Within r2SCAN meta-GGA, vacancy-trapped fluorine in Re in P6<sub>3</sub>/mmc (fluorine with 3 Re in its first coordination shell) (remark: not checked against measurements) is found to have a vacancy trapping energy of interstitial fluorine neglecting zero-point energy (positive when trapping is favorable) of 3.49 eV and an E<sub>bind</sub>(F_i–vacancy) incl. ZPE (attraction positive) of 3.53 eV.